Calculated properties

## CdHg3S2Te2 (space group Amm2)
HSE06 hybrid DFT results
calculated E_gap: 0.3 eV

## Ba4ZrTaRu2O12 (space group R-3m)
HSE06 hybrid DFT results
calculated E_gap: 0.0 eV

## In2Al2P3As (11-20) (space group P3m1), slab thickness = 4.0 Å
HSE06 hybrid DFT results
calculated E_gap: 2.8 eV

## Sr2CuGa (space group R3m)
GGA-PBEsol results
calculated E_gap: 0.0 eV

## TiWB2 (space group Amm2), (110) surface, 5.5 Å film
WC results
calculated E_gap: 0.0 eV

## La2NiS (space group Cmcm)
HISS results
calculated E_gap: 0.0 eV

## Fe6PdNi5 (010) (space group Cmmm), slab thickness = 15.9 Å
HSE12s results
calculated E_gap: 0.0 eV

## Co3PdNi6 (010) (space group P21/m), slab thickness = 3.5 Å
r2SCAN meta-GGA results
calculated E_gap: 0.0 eV

## BaSrRh2Co2Sn4 (space group Imma)
HSE06 hybrid DFT results
calculated E_gap: 0.0 eV

## YNi4GaAl2 (11-20) (space group R-3m), slab thickness = 4.0 Å
HSE06 hybrid DFT results
calculated E_gap: 0.0 eV

## RaCd2Sb2 (10-11) (space group P-3m1), slab thickness = 11.1 Å
HISS+SOC results
calculated E_gap: 1.1 eV

## Pd8CuIn2, slab model of the (100) surface, thickness t ≈ 13 Å (ordered-cell indices), Ag substitution at the outermost In sites
SG4 results
calculated E_gap: 0.0 eV